MnF4 (P2_1/c) was studied in r2SCAN+U+rVV10, where its rms displacement of Mn along the a axis at 298 K equals 0.113 angstrom, its root-mean-square displacement of manganese atoms along b at 298 K equals 0.096 angstrom, its root-mean-square displacement of manganese along the c axis at 298 K equals 0.085 angstrom, its rms displacement of F along the a axis at 298 K equals 0.139 angstrom, its root-mean-square displacement of fluorine atoms along b at 298 K equals 0.126 angstrom and its root-mean-square displacement of fluorine along the c axis at 298 K equals 0.118 angstrom. Within r2SCAN, BeCdO2 (Pna2_1) is found to have an rms displacement of Cd along the a axis at 298 K of 0.089 angstrom, a root-mean-square displacement of cadmium atoms along b at 298 K of 0.084 angstrom, a root-mean-square displacement of cadmium along the c axis at 298 K of 0.088 angstrom, an rms displacement of Be along the a axis at 298 K of 0.079 angstrom, a root-mean-square displacement of beryllium atoms along b at 298 K of 0.075 angstrom and a root-mean-square displacement of beryllium along the c axis at 298 K of 0.076 angstrom. Within r2SCAN, scheelite-type LuVO4 (I41/a) is found to have a root-mean-square displacement of lutetium along the c axis at 298 K of 0.063 angstrom, an rms vibrational amplitude of lutetium in a direction perpendicular to c at 298 K of 0.066 angstrom, a root-mean-square displacement of vanadium along the c axis at 298 K of 0.069 angstrom, an rms vibrational amplitude of vanadium in a direction perpendicular to c at 298 K of 0.058 angstrom, a root-mean-square displacement of oxygen along the c axis at 298 K of 0.081 angstrom and an rms vibrational amplitude of oxygen in a direction perpendicular to c at 298 K of 0.081 angstrom. BiGaCr2S6 (P21/m) was studied in r2SCAN, where its rms displacement of Cr along the a axis at 298 K equals 0.087 angstrom, its root-mean-square displacement of chromium atoms along b at 298 K equals 0.074 angstrom, its root-mean-square displacement of chromium along the c axis at 298 K equals 0.081 angstrom, its rms displacement of S along the a axis at 298 K equals 0.097 angstrom, its root-mean-square displacement of sulfur atoms along b at 298 K equals 0.084 angstrom and its root-mean-square displacement of sulfur along the c axis at 298 K equals 0.093 angstrom. Within r2SCAN+U, IrCoAgF6 (P-31c) is found to have a root-mean-square displacement of fluorine along the c axis at 298 K of 0.168 angstrom and an rms vibrational amplitude of fluorine in a direction perpendicular to c at 298 K of 0.132 angstrom. La2O4 (C2/m) was studied in r2SCAN, where its rms displacement of La along the a axis at 298 K equals 0.070 angstrom, its root-mean-square displacement of lanthanum atoms along b at 298 K equals 0.068 angstrom, its root-mean-square displacement of lanthanum along the c axis at 298 K equals 0.067 angstrom, its rms displacement of O along the a axis at 298 K equals 0.098 angstrom, its root-mean-square displacement of oxygen atoms along b at 298 K equals 0.086 angstrom and its root-mean-square displacement of oxygen along the c axis at 298 K equals 0.093 angstrom. YOF (Pnma) was studied in r2SCAN, where its rms displacement of Y along the a axis at 298 K equals 0.063 angstrom, its root-mean-square displacement of yttrium atoms along b at 298 K equals 0.062 angstrom, its root-mean-square displacement of yttrium along the c axis at 298 K equals 0.063 angstrom, its rms displacement of O along the a axis at 298 K equals 0.072 angstrom, its root-mean-square displacement of oxygen atoms along b at 298 K equals 0.072 angstrom and its root-mean-square displacement of oxygen along the c axis at 298 K equals 0.075 angstrom. alpha-AlCaF5 (C2/c) was studied in r2SCAN, where its rms displacement of Ca along the a axis at 298 K equals 0.079 angstrom, its root-mean-square displacement of calcium atoms along b at 298 K equals 0.084 angstrom, its root-mean-square displacement of calcium along the c axis at 298 K equals 0.082 angstrom, its rms displacement of Al along the a axis at 298 K equals 0.076 angstrom, its root-mean-square displacement of aluminum atoms along b at 298 K equals 0.075 angstrom and its root-mean-square displacement of aluminum along the c axis at 298 K equals 0.074 angstrom.